Simulation summary

YMgPd₄In₂ (space group #166)
functional: r²SCAN
remark: metallic, and in good metals electrons carry most of the heat
bulk/shear modulus ratio: 3.27
longitudinal sound velocity vL: 4.27 km/s
shear sound velocity: 1.99 km/s
vm: 2.24 km/s
Debye temperature (ΘD): 255 K
minimum lattice thermal conductivity: 0.67 W/m·K

Fe₂Pt₉In (space group #123)
functional: r²SCAN
remark: metallic, and in good metals electrons carry most of the heat
bulk/shear modulus ratio: 2.91
longitudinal sound velocity vL: 4.37 km/s
shear sound velocity: 2.12 km/s
vm: 2.39 km/s
Debye temperature (ΘD): 287 K
minimum lattice thermal conductivity: 0.78 W/m·K

Lu3TlC (space group Pm-3m)
functional: r²SCAN
remark: metallic, and in good metals electrons carry most of the heat
bulk/shear modulus ratio: 1.15
longitudinal sound velocity vL: 4.21 km/s
shear sound velocity: 2.67 km/s
vm: 2.94 km/s
Debye temperature (ΘD): 315 K
minimum lattice thermal conductivity: 0.69 W/m·K

BaZnInSn₂ (space group #119)
functional: r²SCAN
remark: metallic, and in good metals electrons carry most of the heat
bulk/shear modulus ratio: 3.37
longitudinal sound velocity vL: 3.07 km/s
shear sound velocity: 1.42 km/s
vm: 1.60 km/s
Debye temperature (ΘD): 155 K
minimum lattice thermal conductivity: 0.35 W/m·K

huntite-type yttrium gallium borate (space group #155)
functional: r²SCAN
bulk/shear modulus ratio: 2.81
longitudinal sound velocity vL: 7.92 km/s
shear sound velocity: 3.89 km/s
vm: 4.37 km/s
Debye temperature (ΘD): 612 K
minimum lattice thermal conductivity: 1.9 W/m·K

Y₂Ge₂Bi (space group #127)
functional: r²SCAN
remark: metallic, and in good metals electrons carry most of the heat
bulk/shear modulus ratio: 4.84
longitudinal sound velocity vL: 3.59 km/s
shear sound velocity: 1.44 km/s
vm: 1.63 km/s
Debye temperature (ΘD): 168 K
minimum lattice thermal conductivity: 0.43 W/m·K

Ca₂Pd₂₁Si₆ (space group #225)
functional: r²SCAN
remark: metallic, and in good metals electrons carry most of the heat
bulk/shear modulus ratio: 3.45
longitudinal sound velocity vL: 4.86 km/s
shear sound velocity: 2.22 km/s
vm: 2.51 km/s
Debye temperature (ΘD): 299 K
minimum lattice thermal conductivity: 0.83 W/m·K

FeAl₂F₉ (space group #164)
functional: r2SCAN+U
bulk/shear modulus ratio: 1.85
longitudinal sound velocity vL: 8.44 km/s
shear sound velocity: 4.73 km/s
vm: 5.27 km/s
Debye temperature (ΘD): 675 K
minimum lattice thermal conductivity: 1.8 W/m·K

Li8CoO6 (space group P63cm)
functional: r2SCAN+U
bulk/shear modulus ratio: 1.54
longitudinal sound velocity vL: 7.70 km/s
shear sound velocity: 4.55 km/s
vm: 5.04 km/s
Debye temperature (ΘD): 714 K
minimum lattice thermal conductivity: 2.1 W/m·K

Sc₄Au₃Zn (space group #166)
functional: r²SCAN
remark: metallic, and in good metals electrons carry most of the heat
bulk/shear modulus ratio: 2.53
longitudinal sound velocity vL: 4.23 km/s
shear sound velocity: 2.15 km/s
vm: 2.41 km/s
Debye temperature (ΘD): 268 K
minimum lattice thermal conductivity: 0.66 W/m·K

Ba₃Mg₄Ge₄ (space group #71)
functional: r²SCAN
bulk/shear modulus ratio: 1.32
longitudinal sound velocity vL: 4.39 km/s
shear sound velocity: 2.69 km/s
vm: 2.97 km/s
Debye temperature (ΘD): 297 K
minimum lattice thermal conductivity: 0.61 W/m·K

ScPd₄Ag (space group #12)
functional: r²SCAN
remark: metallic, and in good metals electrons carry most of the heat
bulk/shear modulus ratio: 2.97
longitudinal sound velocity vL: 4.64 km/s
shear sound velocity: 2.24 km/s
vm: 2.52 km/s
Debye temperature (ΘD): 298 K
minimum lattice thermal conductivity: 0.80 W/m·K